Computed values

Crystal & Symmetry & System & experiment & Theory & Theoretical band gap [eV] \\
\hline
BaNbS3 & Pm-3m & - & - & hybrid DFT (HSE06) & 0.0 \\
AlTaK$_{2}$O$_{6}$ & Fm$\bar{3}$m, #225 & -4.5% uniaxial strain along [001] & - & HISS & 0.0 \\
Cd2HgS2Te & Imm2 & - & - & HSEsol & 0.8 \\
Zn$_{2}$HgCdS$_{4}$ & I$\bar{4}$2m, #121 & - & - & hybrid DFT (HSE06) & 2.0 \\
Ga2SeS & P2/m & - & - & PBE0 & 2.7 \\
C$_{23}$H$_{12}$F$_{3}$NO$_{6}$S$_{4}$ & P$\bar{1}$, #2 & at 2 GPa & - & r2SCAN+D3(BJ) & 0.9 \\
CsGeTaS$_{5}$ & P$\bar{1}$, #2 & - & CsGeTaS5 (triclinic): band gap = 1.99 eV & DFT (r2SCAN) & 1.4 \\
Sn$_{2}$NiCoIn$_{2}$ & R3m, #160 & +1.6% biaxial strain in the (11-20) plane, other dimensions held & - & DFT (r2SCAN) & 0.0 \\